## orthorhombic Sr<sub>4</sub>TiOsO<sub>8</sub> in Cmmm, no. 65
r2SCAN meta-GGA results
site moments (Ti): -0.04 μB
site moments (Os): 0.95 μB

## triclinic Y<sub>4</sub>NiCr<sub>3</sub>O<sub>12</sub> in P-1, no. 2
r2SCAN+U results
nearest neighbours (Cr–O): 1.89 Å
nearest neighbours (Ni–O): 2.00 Å
nearest neighbours (Y–O): 2.21 Å